DFT results

compound, symmetry, system, method, IP [eV]
MgZnO2, P3m1, "(11-20) surface, 9.8 Å film", GGA-PBEsol, 5.8